Computed values

Q: What does DFT-HSE06 give for scheelite SrWO4 (space group I41/a)?
A: The cell volume per atom is 15 Å³ per atom.

Task: estimate the PET-OMAD-S (machine-learned potential) result for rhombohedral Ga₂AlB₂P₅ (space group R3m, No. 160).
Answer: cell volume per atom 17 Å³ per atom

Q: What does MACE-MPA-0 (machine-learned potential) give for hexagonal YRu₃AlSn (space group P-6m2, No. 187)?
A: The cell volume per atom is 18 Å³ per atom.

Q: What does PET-OMAD-S (machine-learned potential) give for Zr8W (space group I4/mmm)?
A: The cell volume per atom is 21 Å³ per atom.

Q: What does DFT-HSE06 give for Rh3IrAl4 (space group P4/mmm) (-2% biaxial strain in the (110) plane)?
A: The cell volume per atom is 13 Å³ per atom.

Task: estimate the DFT-r2SCAN result for SbGaO2Se (space group P4mm) (-0.75% biaxial strain in the (001) plane).
Answer: cell volume per atom 16 Å³ per atom

Task: estimate the rev-vdW-DF2 result for monoclinic Hf₄ZrS₈Te₂ (space group C2/m, No. 12) (at 0.5 GPa).
Answer: cell volume per atom 24 Å³ per atom

Q: What does DFT-r2SCAN give for NiCuAl2 (space group P4/mmm) (+2% biaxial strain in the (001) plane)?
A: The cell volume per atom is 12 Å³ per atom.